Simulation summary

When an ordered monolayer of the alcohol C8H18O (R-OH → RO* + ½ H2, R = octyl) on clean cobalt (0001) surface (grafting density 5.44 molecules/nm², 2 per simulation cell) is calculated with optB88-vdW on rev-vdW-DF2 geometries (remark: not checked against measurements), the reaction energy per molecule (from the uncoated surface and the gas, negative if favourable) is -1.54 eV.

We ran optB88-vdW on rev-vdW-DF2 geometries on an ordered monolayer of the aminosilane C12H29NSi (O-H* + R-SiMe2(NMe2) → O-SiMe2R* + HNMe2, R = octyl) on α-quartz SiO<sub>2</sub>(0001) surface with a geminal silanol density of 9.7 nm⁻² (grafting density 1.95 molecules/nm², 2 per simulation cell) (remark: not checked against measurements) and found that its reaction energy per molecule (from the uncoated surface and the gas, negative if favourable) is -1.37 eV.

We ran BEEF-vdW on rev-vdW-DF2 geometries on an ordered monolayer of the thiol C12H26S (R-SH → RS* + ½ H2, R = dodecyl) on clean molybdenum (110) surface (grafting density 4.09 molecules/nm², 2 per simulation cell) (remark: not checked against measurements) and found that its reaction energy per molecule (from the uncoated surface and the gas, negative if favourable) is -2.94 eV and its work function of the uncoated surface is 4.80 eV.

When an ordered monolayer of the carboxylic acid C7H6O2 (R-COOH → RCOO* + ½ H2, R = phenyl) on clean ruthenium (0001) surface (grafting density 4.54 molecules/nm², 2 per simulation cell) is calculated with BEEF-vdW on rev-vdW-DF2 geometries (remark: not checked against measurements), the reaction energy per molecule (from the uncoated surface and the gas, negative if favourable) is -1.21 eV and the work function of the uncoated surface is 5.23 eV.